Si [Fd-3m], cleavage fracture on a (111) plane decorated with P_Si substitutional defects, 1 P per 4 primitive in-plane unit cells (planar density 1.95 × 10¹⁴ cm⁻²), electrically neutral cell, cleaved between layers initially 2.36 Å apart, P on the relaxed fracture surface; DFT (r2SCAN) (remark: may depend on the slab's thickness; on a k-mesh that may miss the band edges); calculated band gap Eg of the slab (surface states included) 0.29 eV
gaseous CoBr(CO)2⁺, quartet, cation of: bromodicarbonylcobalt; ωB97X-D3(BJ); ZPVE 0.428 eV; lowest harmonic vibrational frequency 36 cm^-1; highest harmonic vibrational frequency 2353 cm^-1
SiClF* dissociation into SiCl* and F* on Si-terminated C54 TiSi2(111) with 17.6 Si adatoms per nm², in-plane cell area 1.36 nm²; optB88-vdW//rev-vdW-DF2 (remark: not checked against measurements; the surface itself rearranges; the layer rearranges into a lower form than its reference; an adsorbed state may be short-lived; the layer has a lower arrangement that the search missed; the search may have missed a lower arrangement of the layer); energy of reaction with all species adsorbed separately 0.13 eV
cubic BAs [F-43m], Se on As's site, charge +1, no free-carrier scattering, 1e20 defects/cm³; r2SCAN + T-matrix and Boltzmann transport (remark: this method missed its lab check on dopants that give free carriers); mean phonon-defect scattering rate at 1.5 THz (mass perturbation only) 0.00069 ns⁻¹; mean phonon-defect scattering rate at 2 THz (mass perturbation only) 0.0024 ns⁻¹; mean phonon-defect scattering rate at 3 THz (mass perturbation only) 0.016 ns⁻¹; mean phonon-defect scattering rate at 4 THz (mass perturbation only) 0.095 ns⁻¹; mean phonon-defect scattering rate at 6 THz (mass perturbation only) 0.60 ns⁻¹; mean phonon-defect scattering rate at 8 THz (mass perturbation only) 0.73 ns⁻¹